Simulation summary

Formula & Space group & Case & Theory & Result \\
\hline
Ag3Pd5 & C2/m & C2/m order with 54% unlike pairs & PBEsol & energy relative to the Imm2 ordering -0.246 meV atom⁻¹ \\
CsIn$_4$I$_5$ & R$\bar{3}$m & - & HSE06 & calculated direct band gap 2.249 eV; reciprocal of the direction-averaged inverse hole effective mass 0.572 m₀; isotropic shear modulus μ (Hill approximation) 5.40 GPa; aggregate Young's modulus Y (VRH) 14.20 GPa; elastic tensor component C$_{11}$ 19.57 GPa; elastic tensor component C$_{12}$ 7.66 GPa \\